SevenNet-l3i5 (machine-learned potential) predicts that BaAsP in P6/mmm (1:1 superlattice) has a formation energy of -0.6 eV per atom.
GGA-PBEsol gives In3GaAl2Sb3As3 in Pm (2 + 2 superlattice) a formation energy of -0.2 eV per atom.
GGA-PBE gives C15 HfFe2 a formation energy of -0.3 eV per atom.
SevenNet-l3i5 (machine-learned potential) gives GdYO3 in P3m1 a formation energy of -3.5 eV per atom.
PET-OMat-S (machine-learned potential) predicts that CoPdNi in P3m1 has a formation energy of 0.1 eV per atom.
PBE+D3(BJ) gives a 2D sheet of ordered AlSe0.5S0.5 a formation energy of -0.7 eV per atom.
PBE+D3(BJ) predicts that a 2D sheet of thallium(I) oxide has a formation energy of -0.5 eV per atom.
GGA-PBEsol gives LaYH2O4 in P-1 (2:2 superlattice) a formation energy of -2.7 eV per atom.
DFT-LDA gives yttrium scandate in P63/mmc (remark: doubtful: it includes the strain energy of another functional's geometry) a formation energy of -3.9 eV per atom.
GGA-PBEsol gives HfSnGeSiO8 in I-4 (1 + 1 superlattice) a formation energy of -2.5 eV per atom.
LAK predicts that Hf3ZrSiCN2 in Pm (1:1 superlattice) (remark: doubtful: it includes the strain energy of another functional's geometry) has a formation energy of -1.0 eV per atom.
PET-OMAD-S (machine-learned potential) gives TiMoSiGe in P3m1 (3:3 superlattice) a formation energy of -0.4 eV per atom.
rVV10 gives SnPbSSe in Pmn21 (4 + 4 superlattice) a formation energy of -0.6 eV per atom.
GGA-PBEsol gives Fe2CoPt in Pmmm a formation energy of -0.1 eV per atom.
PET-OMat-S+D3(BJ) (machine-learned potential) gives SbAsS2I2 in P21/m (4 + 4 superlattice) a formation energy of -0.5 eV per atom.
r2SCAN+rVV10 gives MnCdPI in P3m1 (remark: doubtful: it includes the strain energy of another functional's geometry) a formation energy of -0.3 eV per atom.
GGA-PBEsol gives PdPtCd4Zn2 in Pmm2 (1 + 1 superlattice) (remark: doubtful: it includes the strain energy of another functional's geometry) a formation energy of -0.2 eV per atom.
PW91 predicts that cristobalite-like GeSe2 in I-42d (remark: doubtful: it includes the strain energy of another functional's geometry) has a formation energy of -0.2 eV per atom. As measured, GeSe2 (phase not stated) has a formation enthalpy of -93.2 kJ/mol (single crystal, 298.15 K, mean of two discrepant calorimetric methods, uncertainty 12 kJ/mol, fluorine combustion).
optB88-vdW predicts that Ru2ZnSn in P4/mmm has a formation energy of 0.2 eV per atom.
MACE-MPA-0 (machine-learned potential) predicts that KLaBi in Imm2 has a formation energy of -0.4 eV per atom.
r²SCAN predicts that CaF2-type nickel disilicide (remark: doubtful: it includes the strain energy of another functional's geometry) has a formation energy of -0.3 eV per atom. In experiments on NiSi2 (Fm-3m), the formation enthalpy is -94.2 kJ/mol (298 K).
r²SCAN predicts that AgAuCu2Sn2 in I4mm (1:1 superlattice) has a formation energy of 0.0 eV per atom.
GGA-PBEsol predicts that PtAg4 in R-3m has a formation energy of 0.0 eV per atom.
LAK gives Zr2Ta2C2PN in P4/mmm (3 + 3 superlattice) (remark: doubtful: it includes the strain energy of another functional's geometry) a formation energy of -0.7 eV per atom.